At the PBEsol level, monoclinic Sn2Ge3SeTe4(010) in #8 (thickness t = 8.5 Å) (remark: doubtful: the k-mesh, or the interpolation on it, may be too coarse) shows a calculated band gap of 0.49 eV. According to PBE, YSc2N3 in Immm has a formation energy of -1.81 eV/atom. According to PBEsol, orthorhombic PdPtGeSi(010) in #26 (thickness t = 18.3 Å) has a calculated band gap of 0.00 eV. At the PBEsol level, CdZn3Sn2O8 in Imm2 shows a lattice constant a of 6.107 Å, a lattice constant b of 6.334 Å and a lattice constant c of 8.881 Å. At the PW91 level, orthorhombic WZrSi(010) in #46 (thickness t = 12.5 Å) shows a density of states within about 0.2 eV of the Fermi level of 0.777 states/eV per atom. According to LDA, the (110) surface of alpha-WB in I41/amd (6.6 Å film) has a density of states within about 0.4 eV of the Fermi level of 0.424 states/eV per atom. At the PBE level, ZrTiSi2 in Pmn21 shows a density of states within about 0.4 eV of the Fermi level of 0.385 states/eV per atom. At the PBE+D3(BJ) level, monoclinic SnGeS2Se2 in #6 (remark: without LO-TO splitting) shows a highest zone-center phonon of 329 cm-1.